PBEsol predicts that o-Ni₄B₃ (+0.8% biaxial strain in the (010) plane) has a longest distance from B to its first shell of neighbours of 2.410 Å and a strain normal to the (010) plane of -0.933 %.
MACE-MPA-0 (machine-learned potential) predicts that ScGaAl2O6 (R3) has an elastic constant C44 of 90.38 GPa, a Poisson's ratio (Hill average) of 0.288, a longitudinal speed of sound in a polycrystal of 8.597 km/s, a transverse speed of sound in a polycrystal of 4.687 km/s and an elastic Debye temperature of 727.4 K.
PET-MAD-S 1.6 (machine-learned potential) gives Co₃NiSi₈ (Cmmm) (-1.6% biaxial strain in the (001) plane) an energy relative to the unstrained cell of 6.537 meV/atom and a mean in-plane stress, positive in tension of -5.461 GPa.
GFN1-xTB (tight binding) gives beta-silicon nitride (+1% biaxial strain in the (10-10) plane) a hole mass (harmonic mean over directions) of 1.671 m_e, an energy relative to the unstrained cell of 2.413 meV/atom and a mean in-plane stress, positive in tension of 3.383 GPa.